First-principles data

Compound & Symmetry & System & Theory & Remark & Axial hyperfine parameter b of ⁹¹Zr (defined by A∥ = a + 2b) [MHz] \\
\hline
monoclinic zirconium oxide & P2$_1$/c, no. 14 & tantalum-strontium pair (Ta$_{Zr}$–Sr$_{Zr}$), charge -2, spin 1/2, about C1 symmetry, nucleus: Zr with 7 O at 2.06 to 2.27 Å, 3.42 Å from the atom with the most spin & PBEsol on HSE06 geometries & hardly checked against measurements for such a metal; the isotropic part lacks core polarization & 0.73 \\